Computed values

LaCo2Zn3 in Pmma; r2SCAN meta-GGA; plasma frequency 2.11 eV; rms Fermi velocity 2.52 ×10⁵ m/s; resistivity times mean free path 31.7 ×10⁻¹⁶ Ω m²; lowest plasma frequency 1.76 eV; highest plasma frequency 2.65 eV; resistivity times mean free path along best axis 23.5 ×10⁻¹⁶ Ω m²
Nb4Pd4Pt3 in C2/m; r2SCAN meta-GGA; wavelength (dip in reflectance) 440 nm; reflectance (dip in reflectance) 53 %
ScZnGa6 in Cmmm; r2SCAN meta-GGA; interband ε2 (3 eV) 15; interband ε2 (5 eV) 4.8
LiCa2InCl6 in R3; r²SCAN+rVV10; hole mass (in the ab plane) 8.6 m_e; hole mass (along c) 2.3 m_e
Sr3AlV2O9 in P-3m1; r²SCAN+U; field gradient Vzz (Al) 0.01 ×10²¹ V/m²
Ti3Ga2Al in Cmmm; r2SCAN meta-GGA (remark: metallic, and in good metals electrons carry most of the heat); bulk over shear modulus 1.56; longitudinal sound speed 6.51 km/s; transverse sound speed 3.82 km/s; mean sound speed 4.24 km/s; Debye temperature 505 K; minimum lattice thermal conductivity 1.3 W/(m K)
CaPbCu2F8 in I-4; r²SCAN+U; volume 14 Å³ per atom
Ag3CdF7 in Cm; HSE06 hybrid DFT; calculated least direct gap 0.65 eV